Relaxed structures from a DFT study of interstitial H near the interface of Al2O3 on cation-terminated In0.5Ga0.5As(001)

They can include metastable forms and reference structures, such as a clean host or a free molecule. Learned potentials proposed many of the starting structures, and made any amorphous part.

A periodic cell (Al116As96Ga56H5In56O196, charge -1), relaxed in HSE06:
525
Lattice="11.849 11.7451 0 -11.849 11.7451 0 0.4268 0.5867 31.418" pbc="T T T"
In -5.332 5.628 0.032
In -5.341 17.392 0.019
Ga -2.754 3.138 0.096
O -3.991 10.58 0.124
O 7.859 10.573 0.131
In 0.505 11.839 0.087
In -11.359 11.86 0.065
Ga -2.772 14.872 0.068
Ga 2.67 3.32 0.238
Ga 2.675 15.047 0.238
In -0.416 6.603 0.271
In -0.434 18.358 0.271
In -5.712 11.799 0.459
In 6.142 11.799 0.467
Ga -8.933 9.171 0.839
Ga 2.933 9.161 0.848
Ga -2.887 9.264 0.829
Ga 8.968 9.267 0.842
As 4.4 4.748 1.521
As 4.401 16.482 1.52
As -1.589 16.45 1.644
As -1.581 4.715 1.663
As -4.197 13.546 1.654
As 7.658 13.546 1.661
As -4.31 7.452 1.755
As 1.559 7.465 1.825
As -10.153 13.413 1.824
As 1.704 13.406 1.832
As -4.309 19.199 1.754
As 1.552 19.213 1.817
As -1.299 10.763 1.87
As 10.555 10.772 1.87
As -7.415 10.623 2.01
As 4.44 10.623 2.016
In 0.061 3.217 3.116
In -5.907 15.013 3.073
In 0.059 14.963 3.103
In 5.943 15.01 3.078
Ga 3.118 6.084 3.199
Ga -2.814 12.104 3.222
Ga 9.037 12.103 3.229
Ga -2.944 17.813 3.248
Ga 3.117 17.828 3.187
Ga -2.944 6.074 3.258
In -5.837 8.959 3.278
In 6.018 8.959 3.285
In 0.094 9.113 3.305
In 0.093 20.861 3.303
Ga -8.829 12.092 3.4
Ga 3.025 12.087 3.409
As 1.702 4.627 4.632
As -4.199 10.529 4.62
As 7.652 10.532 4.627
As 1.704 16.369 4.62
As -1.52 1.838 4.712
As -4.311 4.62 4.694
As -7.494 7.59 4.727
As -1.528 7.577 4.679
As 4.358 7.595 4.735
As -7.369 13.549 4.713
As 4.485 13.546 4.718
As -1.517 13.583 4.702
As -4.31 16.367 4.69
As -1.531 19.324 4.67
As -10.154 10.538 4.789
As 1.697 10.536 4.791
In 0.116 6.124 6.116
Ga -2.873 9.074 6.142
Ga 8.978 9.074 6.143
In -5.795 11.989 6.119
In 6.058 11.99 6.129
In 0.12 17.87 6.095
In 0.057 0.307 6.158
Ga -2.906 3.223 6.197
Ga 3.056 3.217 6.168
In -5.854 6.131 6.165
In 6 6.133 6.166
Ga -8.805 9.073 6.231
Ga 3.047 9.078 6.239
In 0.06 12.056 6.153
Ga -2.902 14.969 6.185
Ga 3.057 14.962 6.164
As 1.683 1.746 7.626
As -1.501 4.69 7.617
As 4.409 4.678 7.64
As -4.252 7.618 7.614
As 1.667 7.59 7.645
As 7.601 7.622 7.616
As -7.405 10.556 7.623
As -1.517 10.552 7.607
As 4.448 10.561 7.634
As 10.328 10.551 7.616
As -4.239 13.464 7.628
As 1.689 13.492 7.624
As 7.607 13.462 7.647
As -1.492 16.439 7.599
As 4.409 16.418 7.643
As 1.666 19.325 7.637
In 0.079 3.208 9.101
Ga 3.048 6.135 9.107
Ga -2.864 6.16 9.083
In -5.842 9.076 9.105
In 0.062 9.079 9.087
In 6.013 9.078 9.114
Ga -8.792 12.015 9.083
Ga -2.868 12.007 9.098
Ga 3.057 12.019 9.094
Ga 8.979 12.004 9.119
In -5.832 14.947 9.088
In 6.013 14.948 9.107
In 0.086 14.963 9.087
Ga -2.853 17.902 9.069
Ga 3.044 17.871 9.107
In 0.062 20.812 9.079
As -10.188 10.54 10.524
As 1.666 10.549 10.537
As -7.426 13.481 10.546
As -4.213 16.433 10.525
As -4.226 4.691 10.551
As 1.661 4.696 10.561
As -1.504 7.601 10.572
As 4.428 7.583 10.567
As -4.242 10.543 10.556
As 7.615 10.53 10.584
As -1.494 13.483 10.553
As 4.418 13.484 10.573
As 10.348 13.478 10.581
As 1.672 16.424 10.576
As -1.497 19.334 10.575
As 4.421 19.323 10.56
Ga 3.046 3.218 11.98
Ga -2.846 3.25 12.04
In 6.066 6.137 12.04
Ga 2.999 9.032 11.982
Ga 8.97 9.036 12.042
Ga -2.892 9.061 12.02
In 0.098 12.022 12.041
In 6.049 12.044 12.041
In 11.941 11.991 12.047
In -5.797 12.051 12.023
Ga -2.855 14.974 12.005
Ga 3.04 14.951 12.032
Ga 3.007 20.788 11.967
In -5.807 6.145 12.06
In 0.093 6.151 12.085
In 0.098 17.882 12.082
As -7.457 10.518 13.347
As 1.665 1.794 13.447
As 4.444 4.649 13.437
As -1.539 10.542 13.447
As 4.397 10.501 13.365
As -4.216 7.604 13.542
As 10.329 10.495 13.493
As 1.67 13.518 13.515
As -4.221 13.563 13.484
As 7.634 13.553 13.495
As -1.467 16.369 13.54
As 4.437 16.393 13.494
As 1.677 19.379 13.544
As -1.482 4.674 13.565
As 1.666 7.642 13.553
As -4.186 19.307 13.566
Ga -8.769 12.025 14.761
Ga 3.073 11.958 14.825
Ga 3.059 6.062 14.912
In -5.871 9.147 14.873
In 5.989 9.112 14.875
Ga -2.861 12.047 14.898
Ga 9.001 12.039 14.907
Ga 3.066 17.854 14.943
In -0.084 9.03 15.002
In -5.885 14.945 14.993
In 5.997 14.946 15.029
In -0.021 20.747 15.043
In 0.168 3.256 15.065
Ga -2.798 6.179 15.07
In 0.088 14.93 15.106
Ga -2.813 17.787 15.06
As -10.252 10.716 16.22
As 4.498 7.536 16.342
As 1.605 10.6 16.273
As 7.459 10.737 16.285
As -4.458 10.817 16.288
As -7.352 13.244 16.339
As 4.545 13.192 16.348
As 4.509 19.311 16.372
As 1.768 4.755 16.513
As -1.447 13.297 16.518
As 10.392 13.388 16.471
As -4.2 16.279 16.518
As 7.694 16.309 16.516
As 1.783 16.414 16.488
As -1.425 19.168 16.649
As -1.479 7.58 16.66
Ga -3.155 9.159 17.446
Ga 2.905 20.805 17.4
Ga 2.989 9.043 17.519
Ga 8.795 9.094 17.453
Ga 3.095 14.611 17.646
Ga -8.803 14.704 17.602
In -5.421 6.433 17.788
In 6.429 6.467 17.766
In 0.415 0.537 18.006
Ga 8.789 14.485 18.005
Ga -2.963 14.559 17.99
In -0.62 5.047 18.07
In 0.467 12.155 18.052
O 1.682 7.71 18.23
O 1.555 19.736 18.161
In 6.102 12.061 18.297
In -5.774 12.165 18.267
In 0.528 17.921 18.286
O -4.505 8.173 18.374
O 7.432 8.155 18.386
H 2.25 6.929 18.452
O 1.624 2.144 18.61
O 1.641 13.822 18.601
O -4 13.245 18.916
O -7.53 15.1 18.944
O 3.276 9.95 19.007
O 7.822 13.138 18.952
O 4.346 15.076 18.961
H -2.203 15.452 19.015
O -9.008 10.019 19.086
O 8.865 10.132 19.069
O -3.151 10.167 19.125
H -2.415 3.564 19.159
O 3.433 6.09 19.506
O 3.386 17.765 19.529
O -7.495 12.462 19.599
O 4.423 12.454 19.644
Al 1.407 20.722 19.593
Al 0.901 8.24 19.722
Al -4.655 9.296 19.742
O -6.129 10.262 19.675
O 0.79 4.613 19.849
Al 4.608 4.857 19.771
O -0.546 9.193 19.8
Al 7.361 9.29 19.761
O 5.955 10.345 19.765
O 0.749 16.345 19.752
Al 4.593 16.581 19.799
O -5.744 17.579 19.763
O 6.08 17.579 19.789
O 11.681 11.772 19.931
O -0.273 21.087 19.869
O -0.182 11.649 19.957
Al 1.202 2.949 20.124
Al -1.706 10.62 20.106
Al 10.252 10.624 20.117
Al -7.796 10.805 20.142
Al 1.193 14.683 20.072
Al 4.207 10.776 20.172
O -0.015 18.693 20.46
Al -7.44 14.008 20.567
Al 4.427 13.996 20.592
O 0.007 7.041 20.706
Al -3.803 13.221 20.733
O -0.355 2.49 20.844
Al 8.041 13.212 20.764
O -0.336 14.199 20.816
O 2.26 8.321 20.875
O -5.542 13.962 20.888
O 6.324 13.979 20.932
Al 3.184 6.862 21.011
Al 3.125 18.553 21.012
O 2.312 20.069 20.963
O 2.657 2.914 21.128
O -2.243 12.246 21.087
O 9.607 12.215 21.119
O 2.632 14.671 21.1
O -4.663 8.221 21.2
O 7.282 8.181 21.181
Al 0.501 17.243 21.228
Al 0.54 5.513 21.29
Al 6.268 6.707 21.33
Al -0.786 20.073 21.335
Al -5.635 6.705 21.355
O -7.054 15.797 21.362
O 4.779 15.779 21.388
O -2.218 21.253 21.381
Al -0.944 8.406 21.468
O -2.314 9.636 21.494
O -3.237 14.837 21.484
O 8.614 14.839 21.532
Al -0.38 12.532 21.587
Al 11.455 12.571 21.609
O -8.643 10.641 21.798
O 3.279 10.617 21.8
O -4.467 11.936 21.911
Al -1.506 14.999 21.929
Al -5.086 15.433 21.89
Al 6.773 15.441 21.934
Al -1.508 3.292 21.961
O 2.223 5.689 22.004
O 4.636 6.966 21.977
O 7.394 11.966 21.975
O 2.151 17.398 21.997
O 4.578 18.669 22
O -0.868 4.936 22.234
O -7.494 12.944 22.168
O 4.349 12.966 22.201
O -0.845 16.633 22.207
O -4.853 17.179 22.333
Al 3.13 4.093 22.437
Al 2.171 9.28 22.384
O 1.283 12.646 22.382
O -10.578 12.682 22.389
Al 3.11 15.822 22.439
O 6.966 17.198 22.369
O -2.022 7.425 22.512
Al -3.428 8.594 22.537
O 0.343 9.119 22.504
O -1.894 19.123 22.476
Al -3.295 20.283 22.489
O 0.377 20.785 22.536
Al 2.192 21.005 22.475
Al -5.819 12.842 22.6
Al 6.026 12.866 22.636
Al -2.83 11.47 22.778
Al 9.021 11.507 22.819
Al -8.943 12.141 22.803
Al 2.919 12.099 22.815
O 10.907 11.439 23.017
O -0.955 11.459 23.021
O -0.806 2.356 23.288
O -0.796 14.098 23.275
O -5.274 14.445 23.34
O 6.574 14.462 23.389
Al -1.563 6.045 23.489
Al -1.505 17.747 23.468
O 1.629 3.775 23.589
O 2.887 8.104 23.561
O 1.652 15.48 23.617
O 2.915 19.847 23.638
O 4.203 4.77 23.692
O -3.32 9.988 23.71
O 8.604 9.954 23.651
O 4.188 16.504 23.706
Al 1.059 2.083 23.784
Al 3.824 6.571 23.776
Al 0.01 10.273 23.826
Al 1.062 13.797 23.774
Al 3.835 18.306 23.809
O -4.206 19.427 23.829
Al -0.008 21.966 23.814
O -4.272 7.711 23.875
O -2.958 12.899 23.933
O 1.834 10.343 24.038
O 8.893 12.906 23.984
Al -4.483 17.717 24.01
Al -4.565 6.002 24.063
O 1.819 22.073 24.074
O -2.836 16.909 24.234
O -2.883 5.203 24.261
O -9.02 13.062 24.347
O -0.083 6.386 24.425
O -5.633 12.216 24.374
O 6.211 12.226 24.403
O 2.827 13.015 24.362
O -0.057 18.086 24.443
Al -4.457 13.519 24.57
Al 7.385 13.525 24.615
Al 1.202 5.13 24.711
O 5.274 6.818 24.741
Al 1.225 16.836 24.732
O 5.292 18.557 24.761
Al -1.507 13.433 24.9
Al 10.35 13.452 24.928
Al 2.43 8.97 25.036
Al 8.212 8.944 25.085
Al -3.668 8.958 25.129
Al 2.423 20.722 25.096
O 0.279 1.478 25.244
O 2.648 5.962 25.226
O -0.798 9.583 25.228
O 0.271 13.186 25.228
Al -6.771 16.468 25.238
O -5.006 16.563 25.234
O -0.791 21.305 25.24
Al 5.056 16.411 25.255
O 6.817 16.543 25.265
O 2.661 17.679 25.263
O -5.485 9.567 25.436
O 6.391 9.559 25.389
O -2.357 7.592 25.562
O -2.344 19.318 25.554
Al -3.293 4.16 25.729
Al -0.428 7.795 25.695
Al -3.278 15.891 25.719
Al -0.42 19.508 25.697
O -1.587 3.383 25.804
O -1.581 15.107 25.81
Al -6.435 8.169 25.914
Al 5.422 8.173 25.876
Al 6.119 11.238 25.871
Al -5.74 11.259 25.863
Al 3.723 13.212 25.882
Al -8.125 13.256 25.871
O -3.982 14.27 26.031
O -7.205 14.827 25.961
O 4.64 14.785 25.976
O 7.87 14.277 26.076
O 1.274 8.332 26.175
O 3.749 8.773 26.168
O 1.269 20.051 26.212
O 3.744 20.516 26.221
O 1.054 4.336 26.296
O -2.078 12.261 26.289
O 9.793 12.263 26.307
O 1.064 16.049 26.321
O -7.236 11.865 26.541
O 4.617 11.823 26.556
O -3.23 9.717 26.709
O 8.627 9.715 26.678
Al -1.54 10.524 26.693
Al 10.323 10.515 26.693
Al 0.773 1.066 26.844
Al 0.772 12.802 26.832
O 4.544 5.401 26.9
O 4.551 17.11 26.922
Al 2.639 5.134 26.995
O -0.686 6.594 27.047
Al 2.643 16.855 27.028
Al -0.394 3.684 27.094
Al -2.45 6.673 27.06
O -5.252 7.478 27.093
O 6.589 7.5 27.08
O 0.268 11.19 27.062
O 2.424 13.235 27.125
O -9.424 13.263 27.116
Al -0.397 15.412 27.104
O -0.688 18.314 27.053
Al -2.451 18.409 27.054
O 0.286 22.936 27.06
O -4.872 12.071 27.226
O 6.986 12.066 27.224
O -3.11 5.068 27.267
O -3.121 16.812 27.253
Al 8.494 13.044 27.387
Al -3.366 13.061 27.378
Al 2.63 8.124 27.556
Al 2.623 19.847 27.595
Al 4.873 15.417 27.742
Al -6.988 15.452 27.724
O -0.261 2.09 27.878
O -0.265 13.812 27.88
O 1.947 6.485 27.956
Al -4.188 8.85 28.047
Al 7.657 8.861 28.016
O 1.943 18.205 27.99
Al 5.606 6.369 28.12
Al 5.622 18.082 28.132
O 3.112 3.845 28.194
O -0.994 9.457 28.2
O 3.122 15.56 28.218
O -0.998 21.22 28.212
Al 0.294 6.23 28.435
O 4.189 7.606 28.38
O 6.09 9.736 28.439
Al 5.441 12.126 28.359
Al -6.409 12.171 28.353
Al 0.282 17.956 28.448
O 4.19 19.316 28.4
O -2.961 7.478 28.478
O -5.746 9.699 28.474
O -6.922 13.889 28.474
O 4.933 13.851 28.481
O -3.14 14.448 28.52
O 8.813 14.438 28.54
O -5.593 16.407 28.474
O 6.284 16.366 28.48
O -2.965 19.23 28.458
Al 0.402 10.407 28.599
Al 0.395 22.177 28.614
O -0.065 4.519 28.682
O 1.997 9.54 28.664
Al -8.749 13.734 28.749
Al -3.861 16.002 28.717
Al 8.026 15.982 28.728
O -0.075 16.244 28.695
O 1.99 21.29 28.679
Al 3.102 13.705 28.759
O -2.582 12.1 28.851
O 9.255 12.087 28.856
O -8.107 11.931 29.134
O 3.737 11.912 29.147
Al -1.192 13.099 29.25
Al 10.601 13.164 29.234
Al -6.635 8.562 29.433
Al 5.217 8.591 29.414
Al -1.838 20.236 29.448
Al -1.825 8.489 29.454
O -3.36 9.535 29.507
O 8.465 9.526 29.496
O 6.182 7.133 29.75
O -0.368 7.205 29.675
Al -8.79 10.497 29.744
O -0.04 11.741 29.731
O -0.388 18.943 29.676
O -0.063 23.531 29.718
O -5.666 7.102 29.764
Al 3.049 10.481 29.753
Al -3.767 11.183 29.775
Al 8.08 11.174 29.785
O 6.53 12.047 29.844
O -5.32 12.057 29.834
O 1.742 2.151 29.913
O 1.733 13.867 29.918
Al 0.656 3.551 30.017
Al 0.653 15.273 30.024
O -3.528 4.756 30.45
O -3.544 16.514 30.439
O -0.943 2.697 30.563
O -7.656 9.389 30.573
O 4.201 9.389 30.575
O -0.952 14.413 30.552
H -7.706 15.014 30.682
H 4.147 14.983 30.689
O 1.5 4.658 31.073
O 1.502 16.376 31.077
O -1.393 8.788 31.184
O -9.684 10.796 31.227
O 2.164 10.769 31.241
O -1.401 20.544 31.177
